Bi3Fe5O12 [R3c, rhombohedral]
functional: r2SCAN+U
theoretical band gap: 1.95 eV

ordered Cs0.5Rb0.5CdBr3 [R32, rhombohedral]
functional: hybrid DFT (HSE06)
theoretical band gap: 2.25 eV